Relaxed structures from a DFT study of these cases:
- Pd in place of one Si atom in the top plane of the Ni/Si-terminated NiSi(010) surface; axes b < a < c
- Pd in place of one Si atom 1.6 Å below the Ni/Si-terminated NiSi(010) surface; axes b < a < c
- Pd in place of one Si atom 3.3 Å below the Ni/Si-terminated NiSi(010) surface; axes b < a < c
- Pd in place of one Si atom 5.0 Å below the Ni/Si-terminated NiSi(010) surface; axes b < a < c

They can include metastable forms, forms that only their symmetry keeps from distorting, and reference structures, such as a clean host or a free molecule. Many lattices were held, and may come from another functional. Learned potentials proposed many of the starting structures, and made any amorphous part.

A slab (28 Ni, 1 Pd and 27 Si atoms), relaxed in rev-vdW-DF2 with the first 16 atoms held:
56
Lattice="7.6088 0 0 -0.6272 7.5829 0 0 0 23.6" pbc="T T F"
Ni 6.301 1.15 5.5
Ni 0.941 2.583 5.5
Si 3.208 2.787 5.5
Si 6.317 3.427 5.5
Ni 2.183 4.942 5.5
Ni 4.431 6.374 5.5
Si 6.699 6.578 5.5
Si 2.199 7.218 5.5
Si 4.782 0.365 7.181
Si 0.283 1.005 7.181
Ni 2.55 1.209 7.181
Ni 4.799 2.641 7.181
Si 0.664 4.156 7.181
Si 3.774 4.796 7.181
Ni 6.041 5 7.181
Ni 0.681 6.433 7.181
Si 3.191 2.79 8.832
Si 6.322 3.411 8.83
Si 6.687 6.585 8.834
Si 2.206 7.207 8.839
Ni 6.291 1.141 8.859
Ni 0.928 2.57 8.865
Ni 2.173 4.93 8.886
Ni 4.424 6.364 8.866
Si 4.78 0.377 10.521
Si 0.275 0.995 10.533
Ni 2.552 1.215 10.511
Ni 4.795 2.644 10.511
Si 0.64 4.131 10.538
Si 3.798 4.774 10.518
Ni 6.051 4.993 10.51
Ni 0.677 6.435 10.511
Ni 2.191 4.926 12.11
Ni 6.291 1.13 12.224
Ni 0.912 2.539 12.204
Si 3.187 2.783 12.213
Si 6.301 3.389 12.19
Ni 4.417 6.391 12.172
Si 6.678 6.616 12.165
Si 2.243 7.23 12.161
Ni 6.015 5.012 13.727
Ni 0.766 6.413 13.665
Si 0.618 4.176 13.783
Si 4.785 0.414 13.918
Ni 2.522 1.176 13.861
Ni 4.773 2.698 13.873
Si 3.742 4.843 13.872
Si 0.221 0.762 14.07
Ni 0.857 2.554 15.298
Si 3.104 2.873 15.424
Ni 2.05 4.897 15.382
Ni 4.383 6.407 15.419
Ni 6.206 1.297 15.462
Si 2.174 7.121 15.468
Si 6.46 3.701 15.585
Pd 7.001 6.236 15.801

A slab (28 Ni, 1 Pd and 27 Si atoms), relaxed in rev-vdW-DF2 with the first 16 atoms held:
56
Lattice="7.6088 0 0 -0.6272 7.5829 0 0 0 23.6" pbc="T T F"
Ni 6.301 1.15 5.5
Ni 0.941 2.583 5.5
Si 3.208 2.787 5.5
Si 6.317 3.427 5.5
Ni 2.183 4.942 5.5
Ni 4.431 6.374 5.5
Si 6.699 6.578 5.5
Si 2.199 7.218 5.5
Si 4.782 0.365 7.181
Si 0.283 1.005 7.181
Ni 2.55 1.209 7.181
Ni 4.799 2.641 7.181
Si 0.664 4.156 7.181
Si 3.774 4.796 7.181
Ni 6.041 5 7.181
Ni 0.681 6.433 7.181
Si 3.189 2.771 8.831
Si 6.324 3.408 8.829
Si 2.195 7.214 8.846
Ni 6.293 1.14 8.869
Ni 0.929 2.568 8.866
Ni 2.165 4.933 8.857
Ni 4.427 6.367 8.888
Si 6.705 6.586 8.855
Si 4.749 0.384 10.525
Si 0.289 1.01 10.542
Ni 2.554 1.217 10.543
Ni 4.783 2.637 10.516
Si 0.644 4.17 10.517
Si 3.763 4.721 10.473
Ni 6.062 4.977 10.493
Ni 0.699 6.471 10.553
Ni 4.418 6.268 11.974
Ni 2.152 4.965 12.132
Ni 6.295 1.146 12.166
Ni 0.937 2.61 12.195
Si 6.306 3.389 12.179
Si 6.674 6.652 12.176
Si 3.211 2.743 12.261
Si 2.295 7.276 12.326
Si 3.762 4.84 13.727
Ni 6.023 5.061 13.674
Si 0.61 4.25 13.833
Si 0.247 1.078 13.921
Ni 4.814 2.622 13.898
Ni 0.606 6.519 13.912
Ni 2.537 1.259 14.014
Pd 4.296 7.457 14.215
Ni 2.132 4.966 15.35
Ni 0.921 2.712 15.411
Si 6.331 6.673 15.438
Si 2.322 7.145 15.431
Si 3.232 3.007 15.538
Ni 6.398 1.354 15.556
Si 6.391 3.592 15.581
Ni 4.68 5.04 15.791

A slab (28 Ni, 1 Pd and 27 Si atoms), relaxed in rev-vdW-DF2 with the first 16 atoms held:
56
Lattice="7.6088 0 0 -0.6272 7.5829 0 0 0 23.6" pbc="T T F"
Ni 6.301 1.15 5.5
Ni 0.941 2.583 5.5
Si 3.208 2.787 5.5
Si 6.317 3.427 5.5
Ni 2.183 4.942 5.5
Ni 4.431 6.374 5.5
Si 6.699 6.578 5.5
Si 2.199 7.218 5.5
Si 4.782 0.365 7.181
Si 0.283 1.005 7.181
Ni 2.55 1.209 7.181
Ni 4.799 2.641 7.181
Si 0.664 4.156 7.181
Si 3.774 4.796 7.181
Ni 6.041 5 7.181
Ni 0.681 6.433 7.181
Ni 6.292 1.128 8.829
Si 3.188 2.8 8.839
Si 6.366 3.424 8.795
Si 6.662 6.585 8.823
Si 2.196 7.201 8.837
Ni 0.93 2.584 8.865
Ni 2.174 4.933 8.887
Ni 4.394 6.348 8.913
Ni 4.902 2.665 10.348
Si 4.7 0.413 10.525
Si 0.255 0.998 10.509
Ni 2.514 1.203 10.457
Ni 6.043 5.007 10.496
Ni 0.642 6.442 10.498
Si 0.68 4.153 10.568
Si 3.762 4.676 10.624
Ni 6.214 1.157 12.162
Ni 0.892 2.523 12.161
Si 6.232 3.408 12.156
Ni 2.155 5.037 12.19
Ni 4.372 6.439 12.201
Si 6.648 6.621 12.153
Si 2.135 7.327 12.232
Pd 3.481 2.643 12.484
Si 0.588 4.135 13.717
Si 3.866 4.689 13.734
Ni 6.084 5.068 13.759
Si 0.133 0.959 13.896
Ni 0.572 6.404 13.855
Si 4.724 0.555 13.965
Ni 2.368 0.988 14.087
Ni 5.376 2.742 14.303
Si 3.237 2.741 15.184
Ni 2.157 4.769 15.238
Ni 0.878 2.579 15.326
Ni 4.37 6.305 15.265
Si 2.233 6.97 15.486
Ni 6.365 0.915 15.614
Si 6.652 6.407 15.654
Si 6.695 3.873 15.82

A slab (28 Ni, 1 Pd and 27 Si atoms), relaxed in rev-vdW-DF2 with the first 16 atoms held:
56
Lattice="7.6088 0 0 -0.6272 7.5829 0 0 0 23.6" pbc="T T F"
Ni 6.301 1.15 5.5
Ni 0.941 2.583 5.5
Si 3.208 2.787 5.5
Si 6.317 3.427 5.5
Ni 2.183 4.942 5.5
Ni 4.431 6.374 5.5
Si 6.699 6.578 5.5
Si 2.199 7.218 5.5
Si 4.782 0.365 7.181
Si 0.283 1.005 7.181
Ni 2.55 1.209 7.181
Ni 4.799 2.641 7.181
Si 0.664 4.156 7.181
Si 3.774 4.796 7.181
Ni 6.041 5 7.181
Ni 0.681 6.433 7.181
Ni 0.941 2.587 8.85
Si 3.198 2.809 8.841
Si 6.348 3.411 8.806
Si 6.672 6.576 8.83
Si 2.194 7.202 8.844
Ni 6.293 1.123 8.857
Ni 2.177 4.933 8.901
Ni 4.4 6.345 8.874
Ni 4.871 2.657 10.384
Si 4.714 0.369 10.526
Si 0.32 0.985 10.471
Ni 2.551 1.215 10.472
Si 0.641 4.148 10.545
Ni 6.028 4.998 10.484
Ni 0.653 6.442 10.516
Si 3.759 4.701 10.635
Ni 6.293 1.161 12.035
Si 6.575 6.584 12.14
Ni 0.883 2.547 12.162
Si 6.198 3.418 12.209
Ni 2.111 5.049 12.16
Ni 4.321 6.455 12.266
Si 2.118 7.382 12.298
Pd 3.466 2.679 12.556
Si 0.591 4.154 13.721
Ni 0.52 6.439 13.744
Si 4.806 1.032 13.751
Si 0.257 0.986 13.88
Si 3.67 4.752 13.863
Ni 5.958 4.997 13.876
Ni 2.586 0.851 14.353
Ni 4.191 6.706 14.922
Ni 4.202 2.887 15.099
Ni 0.785 2.579 15.378
Ni 6.242 1.174 15.471
Si 2.051 6.472 15.549
Si 6.442 6.655 15.523
Si 6.29 3.447 15.711
Ni 0.353 5.004 15.857
Si 2.449 3.952 16.001

A slab (28 Ni, 1 Pd and 27 Si atoms), relaxed in rev-vdW-DF2 with the first 16 atoms held:
56
Lattice="7.6088 0 0 -0.6272 7.5829 0 0 0 23.6" pbc="T T F"
Ni 6.301 1.15 5.5
Ni 0.941 2.583 5.5
Si 3.208 2.787 5.5
Si 6.317 3.427 5.5
Ni 2.183 4.942 5.5
Ni 4.431 6.374 5.5
Si 6.699 6.578 5.5
Si 2.199 7.218 5.5
Si 4.782 0.365 7.181
Si 0.283 1.005 7.181
Ni 2.55 1.209 7.181
Ni 4.799 2.641 7.181
Si 0.664 4.156 7.181
Si 3.774 4.796 7.181
Ni 6.041 5 7.181
Ni 0.681 6.433 7.181
Ni 0.934 2.46 8.739
Si 3.161 2.834 8.834
Ni 2.19 4.987 8.765
Si 2.195 7.245 8.842
Ni 6.275 1.157 8.874
Si 6.396 3.451 8.922
Ni 4.409 6.405 8.878
Si 6.683 6.565 8.882
Si 4.763 0.409 10.536
Si 0.281 1.082 10.541
Ni 2.556 1.257 10.532
Ni 4.738 2.686 10.546
Ni 5.86 5.031 10.521
Ni 0.685 6.573 10.519
Pd 0.643 4.058 10.626
Si 3.597 4.816 10.556
Si 6.391 3.424 12.134
Ni 6.276 1.131 12.21
Ni 4.42 6.418 12.186
Si 6.694 6.564 12.154
Si 2.184 7.272 12.238
Si 3.138 2.822 12.255
Ni 0.938 2.354 12.421
Ni 2.241 5.022 12.38
Ni 4.82 2.65 13.844
Si 0.652 4.161 13.837
Si 4.799 0.365 13.912
Si 3.857 4.82 13.915
Ni 6.073 5.001 13.855
Ni 0.645 6.434 13.897
Si 0.243 0.908 13.981
Ni 2.568 1.155 13.979
Ni 0.921 2.564 15.378
Ni 2.167 4.901 15.381
Ni 6.252 1.113 15.502
Si 3.18 2.86 15.459
Si 6.398 3.388 15.483
Ni 4.429 6.348 15.488
Si 2.294 7.138 15.534
Si 6.671 6.601 15.591
